Calculated properties

| compound | symmetry | case | theory | remark | result |
|---|---|---|---|---|---|
| ordered W0.5Mo0.5Se0.25Te1.75 | #156 | uniaxially strained by -1% along [1-100] | rev-vdW-DF2 | doubtful | conduction-band effective mass 0.84 mₑ |
| In3Sr7O2 | #65 | - | MACE-MPA-0 (machine-learned potential) | - | lowest zone-center optical phonon frequency (negative if imaginary) 53.84 1/cm |